Task: estimate the r2SCAN meta-GGA result for SrNi2Ge [Cmcm].
Answer: spectral width of the hyperbolic region 0.37 eV, chroma C* 7, color coordinate L* 78, red–green coordinate a* -1, colour coordinate b* 7 and plasma energy (minimum over polarisation directions) 1.02 eV

Task: estimate the r2SCAN meta-GGA result for Ca2RhAg [Fm-3m].
Answer: formation energy -0.30 eV atom⁻¹

Task: estimate the r2SCAN meta-GGA result for silver(I) tricyanomethanide [R-3c].
Answer: volumetric mass density 3.04 g/cm^3, decomposition energy (negative if stable) 530 meV atom⁻¹ and cohesive energy 5.44 eV atom⁻¹

Task: estimate the PBEsol, Reuss's bound at 300 K result for anatase TiO2 [I41/amd].
Answer: PBEsol-calculated K_Reuss at room temperature 176 GPa
When it is measured, the bulk modulus is 183 GPa (anatase).

Q: What does r2SCAN+rVV10 give for SiH2 [Pnma]?
A: The formation energy is 0.03 eV atom⁻¹.

Q: What does Boltzmann equation in PET-MAD, on a structure that the potential relaxed and DFT didn't give for MgZr2I4Cl2 [P-3m1] (temperature: 300)?
A: The mean LTC at room temperature (phonon Boltzmann equation, machine-learned force field) is 6.81 W m-1 K-1, the maximum directional lattice thermal conductivity κ_lat at room temperature (BTE with MLIP force constants) is 10.07 W m-1 K-1, the lattice thermal conductivity along the least conductive direction at room temperature (BTE, machine-learned potential) is 0.30 W m-1 K-1, the κL,max/κL,min at room temperature (MLIP, BTE) is 33.24, the average lattice thermal conductivity without isotope scattering at room temperature from the Boltzmann transport equation with a machine-learned interatomic potential is 6.87 W m-1 K-1 and the avg. phonon linewidth/frequency (300 K, BTE, ML potential) is 2.1 %.

Task: estimate the r2SCAN+rVV10 result for thallous triiodide [C2/m].
Answer: volumetric mass density 5.82 g/cm^3 and cohesive energy 2.02 eV atom⁻¹

Q: What does r2SCAN meta-GGA give for YInP2Se6 [P21]?
A: The mean atomic volume is 26.5 A^3/atom.

Q: What does r2SCAN, from the optical spectrum give for K3AuHgC16 [P-6m2]?
A: The Drude plasma energy ħω_p is 4.10 eV.

Task: estimate the r2SCAN+U result for Li2VO3 [C2/m].
Answer: calculated energy gap 1.47 eV

Task: estimate the r2SCAN meta-GGA result for SrVHO2 [P4/mmm].
Answer: volumetric mass density 5.04 g/cm^3, decomposition energy (negative if stable) -46 meV atom⁻¹ and cohesive energy 5.18 eV atom⁻¹

Task: estimate the r2SCAN meta-GGA result for VMoS3 [P21/m].
Answer: formation energy -1.01 eV atom⁻¹

Task: estimate the r2SCAN meta-GGA result for KIn2F7 [Cmmm].
Answer: calculated energy gap 4.81 eV

Q: What does r2SCAN meta-GGA give for NaSbP2Se6 [P21]?
A: The volumetric mass density is 4.21 g/cm^3, the decomposition energy (negative if stable) is 10 meV atom⁻¹ and the cohesive energy is 2.95 eV atom⁻¹.

Task: estimate the HSE06 hybrid DFT result for BeICl [I41/acd].
Answer: calculated direct band gap 5.65 eV

Q: What does HSE06 hybrid DFT give for NaNbS6 [Cc]?
A: The calculated direct band gap is 2.58 eV.

Task: estimate the r2SCAN meta-GGA result for HfTi3Sn2 [P-6m2].
Answer: formation energy -0.38 eV atom⁻¹

Q: What does r2SCAN meta-GGA give for LaAgO2 [P21/c]?
A: The mean atomic volume is 17.2 A^3/atom.

Q: What does r2SCAN+rVV10 give for tin niobate [P-31m]?
A: The formation energy is -2.53 eV atom⁻¹.

Q: What does HSE06 hybrid DFT give for NaAuTe [Pmma]?
A: The calculated energy gap is 0.09 eV.

Q: What does r2SCAN meta-GGA give for CsNbSe2 [P63/mmc]?
A: The volumetric mass density is 6.24 g/cm^3 and the cohesive energy is 4.14 eV atom⁻¹.

Task: estimate the r2SCAN meta-GGA result for ordered Na0.5Li2.5Sb [P-4m2].
Answer: net spin moment 0.00 μB per atom

Task: estimate the r2SCAN meta-GGA result for BaTaO3F [Cmc21].
Answer: volumetric mass density 7.07 g/cm^3, decomposition energy (negative if stable) 31 meV atom⁻¹ and cohesive energy 6.71 eV atom⁻¹

Q: What does r2SCAN+rVV10 give for potassium hexachlorotitanate(IV) [I4/m]?
A: The net spin moment is 0.00 μB per atom.